Simulation summary

Substitutional Ta on the W site (site 1 of 4) in W₄S₇Se in No. 156 (substitution level 1/16) was studied in LDA (remark: doubtful: it includes the strain energy of another functional's geometry), where its substitution energy equals -0.66 eV.